{"formula": "Ag2TaNbO6", "sg": "No. 12", "xc": "r2SCAN meta-GGA", "volume [Å³ per atom]": 14.3}
{"formula": "Th3Pt4", "sg": "No. 148", "case": "(41-50)-oriented surface", "xc": "r2SCAN meta-GGA", "surface energy [J/m²]": 1.29}
{"formula": "MgMn2GaSiTe6", "sg": "P31c", "xc": "r2SCAN meta-GGA", "density [g/cm³]": 5.41, "energy above competing phases [meV/atom]": 79, "cohesive energy [eV/atom]": 3.12, "states at Fermi level [per eV per atom]": 0.19}
{"formula": "MnAs", "sg": "P63/mmc", "xc": "r2SCAN meta-GGA", "largest atomic moment [μB]": 3.96, "magnetisation [T]": 1.29, "size of the spin polarisation at Fermi level [%]": 49, "lead of parallel spins over the best other order [meV per magnetic atom]": 43, "measured": "MnAs (NiAs type, P63/mmc): ordered moment = 2.7 μB (powder, for Mn, 293 K, magnetic form factor extrapolated to zero scattering vector, neutron diffraction); MnAs (hexagonal, P63/mmc): saturation magnetisation = 0.842 T"}